First-principles data

Calculations on HfSi6C7 (R3m) with GGA-PBE yield a m_e* of 0.98 mₑ.
Calculations on Ga2 O5 Ti1 (#15) (under uniaxial strain of +1.6% in the [010] direction, other dimensions fixed) with GGA-PBE yield a m_e* of 1.28 mₑ.
With LDA, we obtain for In3 O6 Y1 (#146) a m_e* of 0.25 mₑ.
With GGA-PBEsol, we obtain for Al1 In1 O3 (#194) (biaxially strained by -0.75% in the (0001) plane) a m_e* of 0.27 mₑ.
With LDA, we obtain for Bi2Se3 (bismuth selenide) (#62) a m_e* of 0.27 mₑ. Experiment gives Bi2Se3 (R-3m) an electron mass of 0.16 m_e (density-of-states, from transport, extrapolated to band edge).
With LDA, we obtain for a 2D sheet of Re1 Te4 V1 a m_e* of 0.89 mₑ.
With GGA-PBE, we obtain for B3 O10 Sb1 Zn4 (#8) a m_e* of 0.93 mₑ.
With GGA-PBE, we obtain for ordered Si0.5Ge0.5 (#15) (at 2 GPa) (remark: doubtful) a m_e* of 0.27 mₑ.